First-principles data

| Compound | Space group | Theory | Remark | net spin moment [μB per atom] |
|---|---|---|---|---|
| SbCl4F | I4/m | optB86b-vdW | - | 0.00 |
| CrNb12O8 | P4/mmm | DFT (r2SCAN) | the magnetic order is undecided | 0.02 |
| YCu3Ge2 | Pmmn | DFT (r2SCAN) | - | 0.00 |
| CrRuTe3 | P2/m | r2SCAN+rVV10 | - | 0.60 |
| Sr5GeAs2 | Pbam | DFT (r2SCAN) | - | 0.00 |
| EuNi3N3 | Pmm2 | DFT (r2SCAN) | the magnetic order is undecided | 0.65 |
| Cu5O4 | Cmmm | r2SCAN+U | - | 0.00 |
| Zn5MnO5(OH)6F | P3m1 | DFT (r2SCAN) | - | 0.00 |
| BaNb2Co2As4 | P21/m | DFT (r2SCAN) | the magnetic order is undecided | 0.00 |
| Nb6Mn6ZnGaSi4 | Pmm2 | DFT (r2SCAN) | - | 0.95 |
| YZnGaO4 | C2/m | DFT (r2SCAN) | - | 0.00 |
| Zn2GeO3 | P21/c | DFT (r2SCAN) | - | 0.00 |
| CuAuGa2Al2 | P4mm | DFT (r2SCAN) | - | 0.00 |
| Ca5VP4 | P-1 | DFT (r2SCAN) | - | 0.00 |
| La5YGe4 | I4/mcm | DFT (r2SCAN) | the magnetic order is undecided | 0.13 |
| Ga9O8 | C2/m | DFT (r2SCAN) | - | 0.00 |